TlIn<sub>2</sub>I<sub>3</sub>, 2D sheet | DFT (PBE) | energy of mixing from InI and TlI as such sheets: 0.592 meV/atom
TlInI<sub>2</sub>, 2D sheet | DFT (PBE) | energy of mixing from InI and TlI as such sheets: 0.786 meV/atom